Simulation summary

Compound & Method & Remark & Relative energy of the hcp site with respect to the fcc site [eV] \\
\hline
isolated Au(ads) on biaxially strained Pt(111) (ε = −3%, compressive) & r²SCAN+rVV10 & the program warned about an electronic state & 0.078 \\